| crystal | symmetry | method | remark | formation energy [eV/atom] |
|---|---|---|---|---|
| C17H15PO4 | #1 | HSE06+D3(BJ) | doubtful: it includes the strain energy of another functional's geometry | -0.2 |
| Re3Pt12Co | #123 | hybrid DFT (HSE06) | doubtful | -0.1 |